{"formula": "clean (100)-oriented TiN surface", "case": "N atom (bonded to H and 2 C, and to Ti of the surface) of intact adsorbed HNMe2, θ = 0.86 nm⁻²", "xc": "r2SCAN ΔSCF on r2SCAN+rVV10 geometries", "remark": "not checked against measurements", "initial-state part of the N 1s shift (relative to N bonded to H and 2 C in gaseous HNMe2, after adding the adsorbate-free surface's work function) [eV]": 1.59}